Computed values

TaCrP (P-62m) by PET-OMat-S (machine-learned potential) → bulk modulus 243 GPa
magnesium telluride (MgTe), slab cut parallel to the (010) plane, about 14 Å thick, with Se for the outermost Te by DFT-LDA → electron affinity 3.90 eV
KPbBi (No. 186) by r²SCAN → lattice constant a 4.688 Å, lattice constant c 12.65 Å, density 6.282 g/cm³, mean distance to the nearest neighbour 3.244 Å, shortest distance between two atoms 3.086 Å
Zr5Te4 (No. 87), (101) facet, 14.3 Å film by GGA-PBEsol → work function 3.48 eV
aluminum antimonide (AlSb) (No. 8) by GGA-PBEsol → shortest distance between two atoms 2.715 Å
Hf6Sn2Ge, slab cut parallel to the (10-10) plane, about 13 Å thick (on the ordered crystal's own axes) by r²SCAN → work function 4.03 eV
Pd4Ga3Ge (No. 146) by GGA-PBEsol → volume 14.7 Å³ per atom
VAu (No. 11), (010) facet, 5.5 Å film by HSE → density of states within about 0.2 eV of the Fermi level 0.542 states/eV per atom